Calculated properties

RPBE on r²SCAN+rVV10 geometries predicts that a shorted Hf0.5Zr0.5O2-based FeCAP (Pca21 phase, (111) orientation) with Rh(111) electrodes (6 cation planes thick, ordered alloy, fcc Rh strained to fit the film, abrupt single-domain model, polarization counted from cubic fluorite, with 1/2 O removed for each outermost cation at its top interface) (remark: not checked against measurements) has a ΔΦBn (mean of top and bottom interfaces, up minus down polarization) of -0.02 eV and a [E(P↑) − E(P↓)]/A of -0.12 J m⁻².
LDA on r²SCAN+rVV10 geometries gives a shorted capacitor of polar (Pca21) Hf0.5Zr0.5O2 (001) between Ti-ended TiN(111) electrodes (8 cation planes thick, ordered alloy, rock-salt TiN strained to fit the film, abrupt single-domain model, polarization counted from cubic fluorite, with Nb in place of all the outermost cations and 1/2 O added for each outermost cation at its top interface) (remark: not checked against measurements) a ΔΦBn (mean of top and bottom interfaces, up minus down polarization) of 0.12 eV and a [E(P↑) − E(P↓)]/A of -0.28 J m⁻².